Al(CH3)Cl2_ads on tungsten (110); detailed balance with unit sticking on rev-vdW-DF2 (remark: this method missed its lab check on binding energies; some starts fell apart, so it may be short-lived); log₁₀ of the desorption rate coefficient in s⁻¹ at 200 °C -7.6; log₁₀ of the desorption rate coefficient in s⁻¹ at 300 °C -3.3; log₁₀ of the desorption rate coefficient in s⁻¹ at 400 °C -0.4